- La1 Pt1 Ru1 Si2 (space group P4/nmm, tetragonal): r²SCAN heat of formation -1.07 eV/atom